Simulation summary

cubic FeNbSb in F-43m, #216, 57Fe Mössbauer effect / r²SCAN / isomer shift against α-iron (Fe): 0.03 mm/s / quadrupole splitting (Fe): 0.00 mm/s
monoclinic C12H6Br2Cu2FeN8 in C2/c, #15, 57Fe Mössbauer effect / r²SCAN+rVV10 / isomer shift against α-iron (Fe): 0.24 mm/s / quadrupole splitting (Fe): -0.58 mm/s / field gradient Vzz (Fe): -3.19 ×10²¹ V/m² / field gradient's asymmetry (Fe): 0.74
FeAsSe in P21/c, 57Fe Mössbauer spectrum / r²SCAN / isomer shift against α-iron (Fe): 0.28 mm/s / quadrupole splitting (Fe): -0.93 mm/s / field gradient Vzz (Fe): -5.51 ×10²¹ V/m² / field gradient's asymmetry (Fe): 0.28
cubic FeMnNbSi in F-43m, #216, 57Fe Mössbauer effect / r²SCAN / isomer shift against α-iron (Fe): 0.15 mm/s / quadrupole splitting (Fe): 0.00 mm/s
LiFeAlH6 in P63, 57Fe Mössbauer spectrum / r²SCAN / isomer shift against α-iron (Fe): 0.00 mm/s / quadrupole splitting (Fe): 0.49 mm/s / field gradient Vzz (Fe): 2.91 ×10²¹ V/m² / field gradient's asymmetry (Fe): 0.00
orthorhombic FeCrB in Pnma, #62, 57Fe Mössbauer effect / r²SCAN / isomer shift against α-iron (Fe): -0.14 mm/s / quadrupole splitting (Fe): 0.27 mm/s / field gradient Vzz (Fe): 1.58 ×10²¹ V/m² / field gradient's asymmetry (Fe): 0.50 / spin moment in atomic sphere (Fe): 1.98 μB
monoclinic UFeCl6 in C2/m, #12, 57Fe Mössbauer effect / r²SCAN+rVV10 / isomer shift against α-iron (Fe): 1.00 mm/s / quadrupole splitting (Fe): 2.84 mm/s / field gradient Vzz (Fe): 16.9 ×10²¹ V/m² / field gradient's asymmetry (Fe): 0.25 / spin moment in atomic sphere (Fe): 3.58 μB
Li2MgFeF6 in P1, 57Fe Mössbauer spectrum / r²SCAN / isomer shift against α-iron (Fe): 1.27 mm/s / quadrupole splitting (Fe): 3.06 mm/s / field gradient Vzz (Fe): 18.4 ×10²¹ V/m² / field gradient's asymmetry (Fe): 0.01 / spin moment in atomic sphere (Fe): 3.42 μB
tetragonal CoFeZrSi2 in I-4m2, #119, 57Fe Mössbauer effect / r²SCAN / isomer shift against α-iron (Fe): 0.07 mm/s / quadrupole splitting (Fe): 0.12 mm/s / field gradient Vzz (Fe): 0.73 ×10²¹ V/m² / field gradient's asymmetry (Fe): 0.00
cubic Fe4PrP12 in Im-3, #204, 57Fe Mössbauer effect / r²SCAN / isomer shift against α-iron (Fe): 0.03 mm/s / quadrupole splitting (Fe): 0.45 mm/s / field gradient Vzz (Fe): 2.68 ×10²¹ V/m² / field gradient's asymmetry (Fe): 0.00
tetragonal PdFeZr2Sb2 in I-42d, #122, 57Fe Mössbauer effect / r²SCAN / isomer shift against α-iron (Fe): 0.20 mm/s / quadrupole splitting (Fe): 0.07 mm/s / field gradient Vzz (Fe): 0.44 ×10²¹ V/m² / field gradient's asymmetry (Fe): 0.00
monoclinic C19H19FeN in P2_1, #4, 57Fe Mössbauer effect / r²SCAN+rVV10 / isomer shift against α-iron (Fe): 0.40 mm/s / quadrupole splitting (Fe): 1.85 mm/s / field gradient Vzz (Fe): 11.1 ×10²¹ V/m² / field gradient's asymmetry (Fe): 0.10
tetragonal FeNaRb2OF5 in I4mm, #107, 57Fe Mössbauer effect / r²SCAN / isomer shift against α-iron (Fe): 0.20 mm/s / quadrupole splitting (Fe): -0.04 mm/s / field gradient Vzz (Fe): -0.25 ×10²¹ V/m² / field gradient's asymmetry (Fe): 0.07 / spin moment in atomic sphere (Fe): 2.91 μB
C10H8Br2Fe in P21, 57Fe Mössbauer spectrum / r²SCAN+rVV10 / isomer shift against α-iron (Fe): 0.41 mm/s / quadrupole splitting (Fe): 2.03 mm/s / field gradient Vzz (Fe): 12.2 ×10²¹ V/m² / field gradient's asymmetry (Fe): 0.03
marcasite FeS2 in Pnnm, 57Fe Mössbauer spectrum / r²SCAN / isomer shift against α-iron (Fe): 0.25 mm/s / quadrupole splitting (Fe): -0.47 mm/s / field gradient Vzz (Fe): -2.54 ×10²¹ V/m² / field gradient's asymmetry (Fe): 0.81
orthorhombic FePa2Th in Cmcm, #63, 57Fe Mössbauer effect / r²SCAN / isomer shift against α-iron (Fe): -0.52 mm/s / quadrupole splitting (Fe): -1.05 mm/s / field gradient Vzz (Fe): -5.72 ×10²¹ V/m² / field gradient's asymmetry (Fe): 0.81
monoclinic PdFeP6 in C2/m, #12, 57Fe Mössbauer effect / r²SCAN / isomer shift against α-iron (Fe): -0.02 mm/s / quadrupole splitting (Fe): -0.47 mm/s / field gradient Vzz (Fe): -2.68 ×10²¹ V/m² / field gradient's asymmetry (Fe): 0.53
orthorhombic FePm3O6 in Cmc2_1, #36, 57Fe Mössbauer effect / r²SCAN (remark: 4f moments left out) / isomer shift against α-iron (Fe): 0.27 mm/s / quadrupole splitting (Fe): -0.77 mm/s / field gradient Vzz (Fe): -4.59 ×10²¹ V/m² / field gradient's asymmetry (Fe): 0.23 / spin moment in atomic sphere (Fe): 3.63 μB